- C2/c SrSiO3(10-1) on P21/c TaON(111): r²SCAN+rVV10 interfacial work of separation 1.12 J m⁻², shortest film–substrate distance 2.00 angstrom, interface dipole -1.06 eV
- R-3m SrNiF6(11-20) on P63/mmc MoSe2(0001): r²SCAN+rVV10 interfacial work of separation 0.383 J m⁻², shortest film–substrate distance 2.87 angstrom, interface dipole 2.25 eV